First-principles data

Within rev-vdW-DF2, BHOC(CH$_3$)(CHC(CH$_3$)(O)) on the (100) surface of iridium is found to have a maximum C–C bond distance in the adsorbate of 1.52 Å.

Within rev-vdW-DF2, Rh(acac)(cod) adsorbed on Rh(111) precovered with 4.5 C2H5 per nm² (1.57 nm² cell, acac: acetylacetonate, cod: 1,5-cyclooctadiene) is found to have a maximum C–C bond distance in the adsorbate of 1.54 Å, a Rh–O bond distance in the adsorbate of 2.05 Å, a C–O bond distance in the adsorbate of 1.28 Å and a d$_{max}$(Rh-C) within the adsorbate of 2.12 Å.

Co(iPr-dad)2 adsorbed on Si-terminated CoSi2(111) precovered with 6.1 H per nm² (1.49 nm² cell, iPr-dad: 1,4-diisopropyl-1,4-diazabutadiene) was studied in rev-vdW-DF2, where its maximum C–C bond distance in the adsorbate equals 1.53 Å, its d$_{max}$(Co-N) within the adsorbate equals 1.91 Å and its d$_{max}$(C-N) within the adsorbate equals 1.47 Å.